## ScYAl<sub>2</sub>N<sub>4</sub> (scandium yttrium aluminum nitride) in P2/m, #10
r²SCAN results
mass density: 4.754 g/cm³
mean nearest-neighbor separation: 2.147 Å
lattice constant a: 5.352 Å
b-axis length: 3.123 Å
c-axis lattice parameter: 5.409 Å
cell angle beta (conventional cell): 109.6 deg

## FeCo<sub>5</sub>Te<sub>6</sub> (iron cobalt telluride) in R-3, #148
r²SCAN results
mass density: 8.975 g/cm³
mean nearest-neighbor separation: 2.591 Å
lattice constant a: 6.694 Å
c-axis lattice parameter: 15.96 Å
average distance from Co to its 8 nearest neighbors: 2.614 Å
average distance from Fe to its 8 nearest neighbors: 2.612 Å

## Zr<sub>2</sub>WMo<sub>3</sub>N<sub>6</sub> (zirconium tungsten molybdenum nitride) in P312, #149
r²SCAN results
mass density: 9.564 g/cm³
mean nearest-neighbor separation: 2.198 Å
lattice constant a: 5.057 Å
c-axis lattice parameter: 5.787 Å
mean bond length between the W site and its 6 nearest neighbours: 2.177 Å

## Mn-Pd-Ga compound MnPd<sub>2</sub>Ga in Fm-3m, #225
r²SCAN results
mass density: 9.589 g/cm³
mean nearest-neighbor separation: 2.668 Å
lattice constant a: 6.160 Å
mean bond length between the Ga site and its 8 nearest neighbours: 2.668 Å
measured: a = 6.18 Å (L2_1)

## W2TiS5Te in Cm
r²SCAN+D3(BJ) results
mass density: 6.521 g/cm³
mean nearest-neighbor separation: 2.430 Å
lattice constant a: 15.93 Å
b-axis length: 3.273 Å
c-axis lattice parameter: 7.443 Å
cell angle beta (conventional cell): 112.6 deg

## Al<sub>2</sub>BAs<sub>3</sub> in I-4m2, #119
r²SCAN results
mass density: 4.067 g/cm³
mean nearest-neighbor separation: 2.306 Å
lattice constant a: 3.774 Å
c-axis lattice parameter: 16.60 Å
mean bond length between the As site and its 4 nearest neighbours: 2.344 Å

## indium antimonate in I4<sub>1</sub>/amd, #141
r²SCAN results
mass density: 6.144 g/cm³
mean nearest-neighbor separation: 1.926 Å
lattice constant a: 6.933 Å
c-axis lattice parameter: 6.760 Å
mean bond length between the Sb site and its 4 nearest neighbours: 1.880 Å
measured: InSbO4 (monoclinic): density 6.89 g/cm³

## Ga<sub>6</sub>N<sub>3</sub>PAs<sub>2</sub> in P31m, #157
r²SCAN results
mass density: 5.441 g/cm³
mean nearest-neighbor separation: 2.084 Å
lattice constant a: 6.169 Å
c-axis lattice parameter: 5.937 Å
avg. 1NN shell distance (Ga site): 2.104 Å

## W-Ir-Ni compound WIr<sub>2</sub>Ni in P4/mmm, #123
r²SCAN results
mass density: 18.99 g/cm³
mean nearest-neighbor separation: 2.669 Å
lattice constant a: 3.853 Å
c-axis lattice parameter: 3.693 Å
mean bond length between the Ir site and its 12 nearest neighbours: 2.687 Å

## ordered Cd<sub>0.875</sub>Hg<sub>0.125</sub>Te in P3m1, #156
r²SCAN results
mass density: 5.901 g/cm³
mean nearest-neighbor separation: 2.840 Å
lattice constant a: 4.634 Å
c-axis lattice parameter: 30.38 Å
mean bond length between the Te site and its 4 nearest neighbours: 2.841 Å

## Y-Ir-Cu compound Y<sub>2</sub>Ir<sub>2</sub>Cu in Immm, #71
r²SCAN results
mass density: 10.66 g/cm³
mean nearest-neighbor separation: 2.704 Å
lattice constant a: 4.192 Å
b-axis length: 5.675 Å
c-axis lattice parameter: 8.198 Å
mean bond length between the Cu site and its 4 nearest neighbours: 2.599 Å

## Ba-Mg-Ag compound BaMg<sub>2</sub>Ag<sub>2</sub> in I4/mmm, #139
r²SCAN results
mass density: 5.021 g/cm³
mean nearest-neighbor separation: 2.997 Å
lattice constant a: 4.532 Å
c-axis lattice parameter: 12.94 Å
mean bond length between the Ag site and its 5 nearest neighbours: 2.884 Å